Calculated properties

3C-silicon carbide, Nb incorporated on the Si sublattice, 1/27 substitution by HSE (remark: doubtful) → net spin magnetisation per cell 0.250 Bohr magnetons, highest spin moment of any atom 0.116 Bohr magnetons
MnIrO₄ in No. 109, neutral antisite Ir on the Mn sublattice, cell size N_atoms = 24 by r2SCAN+rVV10 → net spin magnetisation per cell 1.989 Bohr magnetons, highest spin moment of any atom 2.542 Bohr magnetons
TiBe in No. 221, Cu incorporated on the Ti sublattice, 1/32 substitution by SOGGA11 (remark: doubtful) → net spin magnetisation per cell 0.165 Bohr magnetons, highest spin moment of any atom 0.011 Bohr magnetons
delafossite YCuO2 in R-3m, Pb substituting for Y, 1 in 7 by PBEsol+U → net spin magnetisation per cell 1 Bohr magnetons, highest spin moment of any atom 0.127 Bohr magnetons
FeCo2PdN in P2/m, S substituting for N, 1 in 6 by HSE → net spin magnetisation per cell 41.59 Bohr magnetons, highest spin moment of any atom 3.205 Bohr magnetons
orthorhombic barium titanate, Cr incorporated on the Ti sublattice, 1/8 substitution by GGA-PBEsol → net spin magnetisation per cell 2 Bohr magnetons, highest spin moment of any atom 1.599 Bohr magnetons
Ni₈Ru in No. 139, neutral antisite Ru on the Ni sublattice (next to 11 Ni and 1 Ru), cell size N_atoms = 27 by r²SCAN (remark: doubtful) → net spin magnetisation per cell 23.27 Bohr magnetons
Bi₂OSF₂ in No. 26, Ti incorporated on the Bi sublattice (7-fold site), 1/8 substitution by r²SCAN → net spin magnetisation per cell 1 Bohr magnetons, highest spin moment of any atom 0.224 Bohr magnetons
rubidium hexachlorotellurate (Rb₂TeCl₆) in No. 87, In incorporated on the Te sublattice, 1/4 substitution by HSE → net spin magnetisation per cell 1 Bohr magnetons, highest spin moment of any atom 0.085 Bohr magnetons
wurtzite BP in P63mc, Ni substituting for B, 1 in 36 by GGA-PBEsol (remark: doubtful: the moment doesn't fit the electron count, so bands are partly filled on this k-mesh) → net spin magnetisation per cell 0.885 Bohr magnetons, highest spin moment of any atom 0.284 Bohr magnetons
bridgmanite (MgSiO3) in Pnma, Cu substituting for Mg, 1 in 8 by PBEsol+SOC → net spin magnetisation per cell 0.993 Bohr magnetons, highest spin moment of any atom 0.602 Bohr magnetons, maximum absolute local orbital moment 0.054 Bohr magnetons
Al₃CrZn₂O₈ in No. 166, neutral missing Zn atom, cell size N_atoms = 28 by GGA-PBEsol → net spin magnetisation per cell 4 Bohr magnetons, highest spin moment of any atom 2.108 Bohr magnetons